[r²SCAN] Mg at the coherent interface of Rh(111) with Ru(0001), most stable site, one solute atom per 0.75 nm², matched at 1:1 surface cells, rotated by 0°, Ru strained by -0.6% and -0.6% (remark: an idealized interface, with no sites tried inside the Ru): shortest Mg-Rh distance from the solute = 2.70 Å, Bader charge of the Mg solute = 1.61 e, Voronoi volume of the Mg solute = 14.1 Å³